First-principles data

GeSiO4 (I-4) was studied in DFT (r2SCAN), where its enthalpy of formation equals -2.37 eV per atom.
Within r2SCAN+rVV10, pinchite (Hg5O4Cl2) is found to have an enthalpy of formation of -0.57 eV per atom.
Ba3VO5 (I4/mcm) was studied in r2SCAN+U, where its enthalpy of formation equals -2.94 eV per atom.
BaYTl2 (Fm-3m) (no spin) was studied in DFT (r2SCAN), where its enthalpy of formation equals -0.36 eV per atom.
TiSe5 (Cmcm) was studied in DFT (r2SCAN), where its enthalpy of formation equals -0.64 eV per atom.
Within r2SCAN+rVV10, SrICl (Pnma) is found to have an enthalpy of formation of -2.40 eV per atom.
Within DFT (r2SCAN), Pr2Mn3CoSi4 (P-4m2) is found to have an enthalpy of formation of -0.62 eV per atom.
Within r2SCAN+U, ZrMoO4 (I4_1/amd) is found to have an enthalpy of formation of -2.90 eV per atom.
alpha-MnB2O4 was studied in r2SCAN+U, where its enthalpy of formation equals -2.51 eV per atom.
YTiB4 (Pbam) was studied in DFT (r2SCAN), where its enthalpy of formation equals -0.76 eV per atom.
V5Ga2C3 (R-3m) was studied in DFT (r2SCAN), where its enthalpy of formation equals -0.60 eV per atom.
Within DFT (r2SCAN), NaCaNiH6 (F-43m) is found to have an enthalpy of formation of -0.38 eV per atom.
Within DFT (r2SCAN), Ca3Pd20Ge6 (Fm-3m) is found to have an enthalpy of formation of -0.60 eV per atom.
Within DFT (r2SCAN), AgMo6S8 Chevrel phase is found to have an enthalpy of formation of -0.75 eV per atom.
KCu2S3 (Cmcm) was studied in r2SCAN+rVV10, where its enthalpy of formation equals -0.56 eV per atom.
La2Au2Cd (P4/mbm) was studied in DFT (r2SCAN), where its enthalpy of formation equals -0.81 eV per atom.
Hf6Co8Be15 (Fm-3m) was studied in DFT (r2SCAN), where its enthalpy of formation equals -0.28 eV per atom.
Within r2SCAN+rVV10, SiAsTe3 (R-3) is found to have an enthalpy of formation of -0.05 eV per atom.
Within DFT (r2SCAN), Ba3Ti2O7 (Fmm2) is found to have an enthalpy of formation of -3.34 eV per atom.
Within r2SCAN+rVV10, CsTa(PO4)2 (P-3) is found to have an enthalpy of formation of -2.72 eV per atom.
Within r2SCAN+rVV10, Bi8Se3 (R-3m) is found to have an enthalpy of formation of -0.19 eV per atom.
Al4SbAs3 (P-43m) was studied in r2SCAN+rVV10, where its enthalpy of formation equals -0.48 eV per atom.
Within hybrid DFT (HSE06), CaRuO4 (P-1) is found to have an enthalpy of formation of -1.60 eV per atom.
ScTiP (P4/nmm) was studied in DFT (r2SCAN), where its enthalpy of formation equals -1.24 eV per atom.